DFT results

With r2SCAN+rVV10 on rescaled rev-vdW-DF2 geometries, we obtain for Ga substituting for one Ti atom at a depth of 0.4 Å in Si/Ti-terminated TiSi(210) (b shortest, a longest axis (b < c < a)) (remark: the same calculation in rev-vdW-DF2 missed its lab check on pure metals) a substitution energy (Ga taken from gaseous GaH3 minus 3/2 H2, Ti returned to solid Ti) of 0.15 eV and a segregation energy (from the like site 5.1 Å deep, negative if this site is favored) of -2.11 eV.
With rev-vdW-DF2, we obtain for one palladium atom incorporated substitutionally on the silicon sublattice of TiSi₂ (C54 phase) 4.6 Å below the Si/Ti-terminated (131) surface (indexed with a < b < c) (remark: this method missed its lab check on pure metals) a substitution energy (Pd taken from solid Pd, Si returned to solid Si) of 1.13 eV.